crystal  space group  case  functional  remark  result
fluorinated rutile GeO2(110), with 5.6 terminal F and 5.6 bridging F per nm²  -  recoil ejection of F from the surface, kick along the outward normal to the F atom, which has 1 F-Ge bond to the surface and is outermost, 1.07 nm² cell at 0 K  r²SCAN  on a coarse k-mesh that may miss the band edges  calculated pre-recoil slab bandgap 2.69 eV
OH-bearing amorphous InGaZnO4 in reconstructed form, with HF added at 5.2 per nm²  -  recoil ejection of Zn(OH2) from the surface, outward normal recoil of the whole Zn(OH2) group, 2 Zn-O and 2 Zn-F bonds to the surface, Zn 2.09 Å below the highest atom, 1.16 nm² cell at 0 K  r²SCAN  a learned potential made the glass; on a coarse k-mesh that may miss the band edges  calculated pre-recoil slab bandgap 2.01 eV
GaN(10-10) slab whose top Ga atoms each carry one NH2 and whose top N atoms each carry one H  -  recoil ejection of NH2 from the surface, center-of-mass impulse on NH2 along the outward normal, with its N atom 0.73 Å below the highest atom and 1 N-Ga bond to the substrate, cell area 0.99 nm², T = 0 K  r²SCAN  on a coarse k-mesh that may miss the band edges  calculated pre-recoil slab bandgap 2.62 eV
monoclinic-phase HfO2 (-111), bare prior to replacing O with 2 Cl (0.8 per square nanometre)  -  recoil ejection of HfCl from the surface, outward normal kick, whole HfCl moiety with shared ligands, anchored by 5 Hf-O, 1 Hf-Cl and 1 Cl-Hf bonds, Hf 1.77 Å below the highest atom, 1.31 nm² cell, 0 K  r²SCAN  on a coarse k-mesh that may miss the band edges  calculated pre-recoil slab bandgap 4.55 eV
NaCl  Fm-3m  (210) surface, 16.3 Å slab, with a stepped cut in a cell of 5.60 × 12.52 Å  r²SCAN  on a k-mesh that may miss the band edges  calculated slab band gap including surface states 5.89 eV